Simulation summary

LDA predicts that a (010)-oriented surface of Cr3STi3 (space group #8) (thickness t = 7.6 Å) (remark: doubtful) has a nearest-neighbor distance averaged over all atoms of 2.262 Å, a distance between the top and bottom atomic planes of the slab of 6.626 Å and a shortest interatomic distance of 2.112 Å.

PBEsol predicts that a (110)-oriented surface of rock-salt AlN (thickness t = 17.2 Å) has a nearest-neighbor distance averaged over all atoms of 1.984 Å, a distance between the top and bottom atomic planes of the slab of 15.66 Å and a shortest interatomic distance of 1.928 Å.

PBE+D3(BJ) gives a sheet of CaCdI4 (space group P2/m) (2 layers) a nearest-neighbor distance averaged over all atoms of 3.038 Å, a z_max − z_min of the atomic positions of 10.53 Å and an average spacing between neighboring layers of 6.924 Å.

r²SCAN+D3(BJ) gives a sheet of MoSTe (space group R3m) (4 layers) a nearest-neighbor distance averaged over all atoms of 2.519 Å, a z_max − z_min of the atomic positions of 23.18 Å and an average spacing between neighboring layers of 6.610 Å.

PBEsol gives the (100) surface of BiAs (space group C2/m) (10.8 Å film) a nearest-neighbor distance averaged over all atoms of 2.704 Å, a distance between the top and bottom atomic planes of the slab of 8.920 Å and a shortest interatomic distance of 2.610 Å.

PBEsol gives a (010)-oriented surface of β-I2Pt (thickness t = 17.0 Å) a nearest-neighbor distance averaged over all atoms of 2.582 Å, a distance between the top and bottom atomic planes of the slab of 15.01 Å and a shortest interatomic distance of 2.526 Å.

r2SCAN gives a (0001)-oriented surface of Ag2In3 (space group #164) (thickness t = 5.8 Å) a nearest-neighbor distance averaged over all atoms of 2.882 Å, a distance between the top and bottom atomic planes of the slab of 3.977 Å and a shortest interatomic distance of 2.862 Å.

PBEsol predicts that the (010) surface of W2GeSi3 (space group Amm2) (6.9 Å film) has a nearest-neighbor distance averaged over all atoms of 2.534 Å, a distance between the top and bottom atomic planes of the slab of 5.049 Å and a shortest interatomic distance of 2.467 Å.

PBEsol gives a (010)-oriented surface of PdSi2Ti (space group #11) (thickness t = 3.5 Å) a nearest-neighbor distance averaged over all atoms of 2.454 Å, a distance between the top and bottom atomic planes of the slab of 2.173 Å and a shortest interatomic distance of 2.316 Å.

PBE gives a (100)-oriented surface of AlN3ScY (space group #12) (thickness t = 4.8 Å) a nearest-neighbor distance averaged over all atoms of 2.034 Å, a distance between the top and bottom atomic planes of the slab of 3.778 Å and a shortest interatomic distance of 1.835 Å.

LDA predicts that the (11-20) surface of Cd2SeTe (space group P3m1) (11.0 Å film) has a nearest-neighbor distance averaged over all atoms of 2.620 Å, a distance between the top and bottom atomic planes of the slab of 9.502 Å and a shortest interatomic distance of 2.534 Å.

PBE gives a (11-20)-oriented surface of BeHg2Te5Zn2 (space group #160) (thickness t = 6.6 Å) a nearest-neighbor distance averaged over all atoms of 2.627 Å, a distance between the top and bottom atomic planes of the slab of 5.199 Å and a shortest interatomic distance of 2.387 Å.

PBEsol gives a (11-20)-oriented surface of MnSb (space group #194) (thickness t = 8.0 Å) a nearest-neighbor distance averaged over all atoms of 2.651 Å, a distance between the top and bottom atomic planes of the slab of 6.202 Å and a shortest interatomic distance of 2.643 Å.

PBE+D3(BJ) gives a freestanding sheet of Bi2SeTe2 (space group #166) (layer count 3) a nearest-neighbor distance averaged over all atoms of 3.051 Å, a z_max − z_min of the atomic positions of 27.05 Å and an average spacing between neighboring layers of 9.912 Å.

PBEsol predicts that a (110)-oriented surface of AgGaO2 (space group #122) (thickness t = 5.4 Å) has a nearest-neighbor distance averaged over all atoms of 1.881 Å, a distance between the top and bottom atomic planes of the slab of 4.448 Å and a shortest interatomic distance of 1.756 Å.

PBEsol gives a freestanding sheet of Ga3In3S2Se4 a nearest-neighbor distance averaged over all atoms of 2.467 Å, a z_max − z_min of the atomic positions of 5.190 Å, an a-axis lattice constant of 3.803 Å, a b lattice parameter of 19.81 Å, an average distance d_avg from In to the 4 nearest atoms of 2.584 Å and an average distance d_avg from Ga to the 4 nearest atoms of 2.489 Å.

PBEsol gives a (100)-oriented surface of Ni3Ta (space group #59) (thickness t = 8.4 Å) a nearest-neighbor distance averaged over all atoms of 2.483 Å, a distance between the top and bottom atomic planes of the slab of 6.274 Å and a shortest interatomic distance of 2.424 Å.

PBEsol predicts that a (0001) slab of Sb (~7 Å thick, outermost Sb replaced by Bi) has a nearest-neighbor distance averaged over all atoms of 2.962 Å, a z_max − z_min of the atomic positions of 5.373 Å and a separation between a replacement atom and the closest atom in the rest of the thin film of 2.962 Å.

PBE predicts that a (100) slab of IrTe2 (~10 Å thick, outermost Te replaced by Se) has a nearest-neighbor distance averaged over all atoms of 2.579 Å, a z_max − z_min of the atomic positions of 8.213 Å and a separation between a replacement atom and the closest atom in the rest of the thin film of 2.520 Å.

PBEsol predicts that a (11-20)-oriented surface of CGeSiSn (space group #156) (thickness t = 3.7 Å) has a nearest-neighbor distance averaged over all atoms of 1.992 Å, a distance between the top and bottom atomic planes of the slab of 2.901 Å and a shortest interatomic distance of 1.771 Å.

PBEsol gives a (111)-oriented surface of fluorite-type Al2Pt (space group #225) (thickness t = 6.8 Å) a nearest-neighbor distance averaged over all atoms of 2.493 Å, a distance between the top and bottom atomic planes of the slab of 4.555 Å and a shortest interatomic distance of 2.486 Å.

LDA predicts that a (110)-oriented surface of LaNiSi (space group #109) (thickness t = 5.8 Å) has a nearest-neighbor distance averaged over all atoms of 2.438 Å, a distance between the top and bottom atomic planes of the slab of 4.211 Å and a shortest interatomic distance of 2.197 Å.

PBE gives the (11-20) surface of LiGaS2 (space group R3m) (9.0 Å film) a nearest-neighbor distance averaged over all atoms of 2.345 Å, a distance between the top and bottom atomic planes of the slab of 7.888 Å and a shortest interatomic distance of 2.273 Å.

PBEsol predicts that a (11-20)-oriented surface of AlIn2Sb3 (space group #156) (thickness t = 4.5 Å) has a nearest-neighbor distance averaged over all atoms of 2.710 Å, a distance between the top and bottom atomic planes of the slab of 3.038 Å and a shortest interatomic distance of 2.627 Å.

PBE gives the (10-10) surface of Zr2CO (space group R-3m) (5.7 Å film) a nearest-neighbor distance averaged over all atoms of 2.126 Å, a distance between the top and bottom atomic planes of the slab of 4.524 Å and a shortest interatomic distance of 2.073 Å.

PBEsol predicts that the (10-10) surface of ReRu (space group R-3m) (3.9 Å film) has a nearest-neighbor distance averaged over all atoms of 2.496 Å, a distance between the top and bottom atomic planes of the slab of 2.709 Å and a shortest interatomic distance of 2.472 Å.

PBE+D3(BJ) predicts that a sheet of SnCuO2 (space group P4mm) (1 layer) has a nearest-neighbor distance averaged over all atoms of 2.019 Å, a z_max − z_min of the atomic positions of 1.545 Å and an a-axis lattice constant of 3.818 Å.

r2SCAN gives a (100)-oriented surface of MgN4Sr4Zn (space group #65) (thickness t = 5.4 Å) a nearest-neighbor distance averaged over all atoms of 2.160 Å, a distance between the top and bottom atomic planes of the slab of 3.080 Å and a shortest interatomic distance of 1.844 Å.

PBE+D3(BJ) gives a freestanding sheet of 2H-SSeW (space group #186) (layer count 3) a nearest-neighbor distance averaged over all atoms of 2.454 Å, a z_max − z_min of the atomic positions of 15.77 Å and an average spacing between neighboring layers of 6.253 Å.

PBE gives a (110)-oriented surface of BiHfPd (space group #107) (thickness t = 11.9 Å) a nearest-neighbor distance averaged over all atoms of 2.822 Å, a distance between the top and bottom atomic planes of the slab of 9.889 Å and a shortest interatomic distance of 2.609 Å.

PBEsol predicts that a freestanding sheet of MoSe2Te6W3 has a nearest-neighbor distance averaged over all atoms of 2.668 Å, a z_max − z_min of the atomic positions of 4.160 Å, an a-axis lattice constant of 6.776 Å, a b lattice parameter of 12.19 Å, an average distance d_avg from W to the 8 nearest atoms of 2.736 Å and an average distance d_avg from Mo to the 8 nearest atoms of 2.717 Å.

PBE predicts that a (010)-oriented surface of O4VW (space group #65) (thickness t = 6.9 Å) has a nearest-neighbor distance averaged over all atoms of 1.933 Å, a distance between the top and bottom atomic planes of the slab of 6.479 Å and a shortest interatomic distance of 1.871 Å.